With PBEsol, we obtain for a neutral aluminum monovacancy (V_Al) (site 1 of 3) in Al6P5N (space group P31m) (36-atom simulation cell) (remark: doubtful: the moment doesn't fit the electron count, so bands are partly filled on this k-mesh) a calculated largest spacing between adjacent energy levels near the Fermi level of 1.254 eV and a calculated energy of the lowest unoccupied state relative to the highest occupied state of 0.000 eV.

Calculations on ordered Sc0.5In0.25Al0.25N (space group R-3m) with PET-OMat-S (machine-learned potential) yield a volume of 11.1 Å³ per atom.